harmonic transition-state theory on r2SCAN+rVV10//rev-vdW-DF2 run on the reaction Cu(P(CH3)3)* → Cu* + P(CH3)3* on Al/Cu-terminated η2-CuAl(001) (axes b < c < a) (remark: the same calculation in rev-vdW-DF2 missed its lab check on barriers) finished: log10 of the forward rate coefficient in s⁻¹ at 200 °C = 2.1, log10 of the forward rate coefficient in s⁻¹ at 300 °C = 4.0, log10 of the forward rate coefficient in s⁻¹ at 400 °C = 5.2, common logarithm of the rate constant of the back reaction in s⁻¹ per site, at 300 °C and unit coverages = 8.2
harmonic transition-state theory on r2SCAN+rVV10//rev-vdW-DF2 run on reaction MoOCl3* + B* → MoOCl2* + BCl* on Mo(110) precovered with 23.2 B per nm², 1.12 nm² surface supercell (remark: the same calculation in rev-vdW-DF2 missed its lab check on clean surfaces' barriers; may be too fast, as any rise to the separated fragments isn't counted) finished: log10 of the forward rate constant in s⁻¹ at 200 °C, per site at unit coverages = 1.4, log10 of the forward rate constant in s⁻¹ at 300 °C, per site at unit coverages = 3.5, log10 of the forward rate constant in s⁻¹ at 400 °C, per site at unit coverages = 5.0
harmonic transition-state theory on rev-vdW-DF2 run on reaction Ir(MeCp)(cod)* + O* → Ir(cyclo[CCH2CH2CHCHCH2CH2CH])(MeCp)* + OH* on Ir(111) precovered with 5.0 O per nm², 1.61 nm² cell, cod: 1,5-cyclooctadiene (remark: this method missed its lab check on clean surfaces' barriers; may be too fast, as any rise to the separated fragments isn't counted) finished: log10 of the forward rate constant in s⁻¹ at 200 °C, per site at unit coverages = 3.0, log10 of the forward rate constant in s⁻¹ at 300 °C, per site at unit coverages = 4.8, log10 of the forward rate constant in s⁻¹ at 400 °C, per site at unit coverages = 6.1
harmonic transition-state theory on optB88-vdW//rev-vdW-DF2 run on reaction Ru(cymene)(chd)* + O* → Ru(cyclo[C(C(CH3)2)CHCHC(CH3)CHCH])(chd)* + OH* on Ru(0001) precovered with 7.5 O per nm², 1.59 nm² cell, chd: 1,3-cyclohexadiene, cymene: p-cymene (remark: the same calculation in rev-vdW-DF2 missed its lab check on clean surfaces' barriers; includes a transfer of charge that depends on the cell, and is probably overstated; may be too fast, as any rise to the separated fragments isn't counted) finished: log10 of the forward rate constant in s⁻¹ at 200 °C, per site at unit coverages = 5.3, log10 of the forward rate constant in s⁻¹ at 300 °C, per site at unit coverages = 6.7, log10 of the forward rate constant in s⁻¹ at 400 °C, per site at unit coverages = 7.7
harmonic transition-state theory on optB88-vdW//rev-vdW-DF2 run on Al(CH3)Cl* → AlCl* + CH3* on D0₂₃ ZrAl3(110) (Al-terminated) (remark: the same calculation in rev-vdW-DF2 missed its lab check on barriers) finished: log10 of the forward rate coefficient in s⁻¹ at 200 °C = 7.8, log10 of the forward rate coefficient in s⁻¹ at 300 °C = 8.6, log10 of the forward rate coefficient in s⁻¹ at 400 °C = 9.1, common logarithm of the rate constant of the back reaction in s⁻¹ per site, at 300 °C and unit coverages = 11.8
harmonic transition-state theory on r2SCAN+rVV10//rev-vdW-DF2 run on reaction Rh(EtCp)(chd)* → Rh(cyclo[CH2CHCHCHCHCH])(EtCp)* + H* on Rh(111) precovered with 7.6 CO per nm², 1.57 nm² cell, chd: 1,3-cyclohexadiene (remark: the same calculation in rev-vdW-DF2 missed its lab check on clean surfaces' barriers; the slab's lower magnetic state isn't used; may be too fast, as any rise to the separated fragments isn't counted) finished: log10 of the forward rate coefficient in s⁻¹ at 200 °C = 3.9, log10 of the forward rate coefficient in s⁻¹ at 300 °C = 5.5, log10 of the forward rate coefficient in s⁻¹ at 400 °C = 6.7
harmonic transition-state theory on r2SCAN+rVV10//rev-vdW-DF2 run on reaction Al(EtCp)Cl* → Al(EtCp)* + Cl* on Al-terminated NiAl(100) (remark: the same calculation in rev-vdW-DF2 missed its lab check on barriers; an adsorbate's ring lies on the surface, and has nearly left its metal) finished: log10 of the forward rate coefficient in s⁻¹ at 200 °C = 8.6, log10 of the forward rate coefficient in s⁻¹ at 300 °C = 9.4, log10 of the forward rate coefficient in s⁻¹ at 400 °C = 9.9, common logarithm of the rate constant of the back reaction in s⁻¹ per site, at 300 °C and unit coverages = 8.3